rhombohedral lanthanum aluminium oxide, neutral O-site vacancy, supercell size: 40 atoms, reference: pure elements by DFT (r2SCAN) (remark: doubtful: it includes the strain energy of another functional's geometry) → formation energy E_f 6.70 eV
ordered Hf0.25Zr0.75O2 (space group Amm2), neutral O-site vacancy (site 1 of 6), supercell size: 24 atoms, reference: pure elements by DFT-PBEsol → formation energy E_f 6.26 eV
Cd2HgS2Se (space group P3m1), neutral Se vacancy, under +1.6% of biaxial strain in the (0001) plane (on the ordered crystal's own axes), 24-atom cell, from the pure elements by DFT (r2SCAN) (remark: doubtful: it includes the strain energy of another functional's geometry) → formation energy E_f 1.86 eV
ordered W0.5Mo0.5Al5 (space group P312), neutral W on the Al site (site 2 of 5), supercell size: 36 atoms, reference: pure elements by DFT-PBE → formation energy E_f 0.97 eV
ordered Ge0.875Si0.125 (space group C2/m), neutral Si on the Ge site (site 5 of 5), 32-atom supercell, Ge-rich conditions by DFT-PBEsol → formation energy E_f -0.05 eV
ordered TaW0.5Mo0.5N2 (space group P-6m2), neutral W-site vacancy, supercell size: 32 atoms, reference: pure elements by SevenNet-0 (machine-learned potential) → formation energy E_f 0.64 eV
AlCuNi (space group P3m1), neutral N interstitial defect, supercell size: 27 atoms, reference: pure elements by vdW-DF-C09 (remark: doubtful: it includes the strain energy of another functional's geometry) → formation energy E_f 0.08 eV
Au2Ba3 (space group R-3), neutral Ba-site vacancy (4-fold site), 30-atom supercell, Ba-rich conditions by DFT-PBE (remark: doubtful: it includes the strain energy of another functional's geometry) → formation energy E_f 1.94 eV